DFT results

HSE06 predicts that a vanadium substitutional on silicon adjacent to a carbon vacancy defect in 4H-SiC (4H polytype, charge -2, spin 1/2, on the hexagonal site of C and the quasi-cubic site of Si, about Cs symmetry, nucleus: Si with 4 C at 1.85 to 1.90 Å, 2.99 Å from the atom with the most spin, mean of 2 alike) (remark: the isotropic part lacks core polarization) has an isotropic ²⁹Si hyperfine coupling a of -21.2 MHz and an axial ²⁹Si hyperfine coupling b (A∥ = a + 2b) of -0.92 MHz.